Calculated properties

HSE06+rVV10 on r2SCAN+rVV10 geometries gives a single Al adatom on free-standing pristine graphene under 6% biaxial tensile strain (remark: the same calculation in r2SCAN+rVV10 missed its lab check) an E$_b$ at the lowest-energy site, relative to the free atom (positive = bound) of 1.61 eV and a penetration transition-state energy vs. free atom of 4.02 eV.
r2SCAN+rVV10 gives one Ga atom on suspended single-layer h-BN with a double vacancy (remark: this method missed its lab check) an E$_b$ at the lowest-energy site, relative to the free atom (positive = bound) of 6.72 eV, an adsorption energy at the most stable site relative to bulk Ga, negative if more stable than the bulk of -3.69 eV and an energy of the lowest-energy site referenced to the adatom on the pristine sheet of -6.39 eV.
RPBE on rescaled r2SCAN geometries gives the Si_Cu + N_i defect complex in Cu [Fm$\bar{3}$m] (108-site supercell, 4.04 Å apart, sharing 1 host neighbour, N beside 6 Cu) (remark: not checked against measurements; may not be converged with the k-mesh) a pair binding energy (positive when binding is favorable) of 0.010 eV.
r2SCAN+rVV10 gives single Cu atom on free-standing monolayer 1H-WS$_2$ with a V_WS6 vacancy complex (one W and its six S neighbours missing) (remark: this method missed its lab check; the empty opening is metastable) an E$_b$ at the lowest-energy site, relative to the free atom (positive = bound) of 5.35 eV, an adsorption energy at the most stable site relative to bulk Cu, negative if more stable than the bulk of -1.21 eV and an energy of the lowest-energy site referenced to the adatom on the pristine sheet of -3.90 eV.